Crystal	Space group	System	Method	Remark	Result
LiOsP2O6	R3m	-	DFT-HSE06	-	largest spin moment on one atom 2.101 μB
C10H22MnN4O16P4	P-1	at 2.5 GPa	DFT-HSE06	-	largest spin moment on one atom 4.404 μB
Ba2VO3H	Immm	at 6 GPa	DFT-HSE06	doubtful: the result may have an error that comes from the set-up or the analysis	largest spin moment on one atom 1.507 μB
DyCo3B2	P6/mmm	-	PBEsol+SOC	-	largest spin moment on one atom 4.687 μB; largest orbital moment on one atom, in size 2.534 μB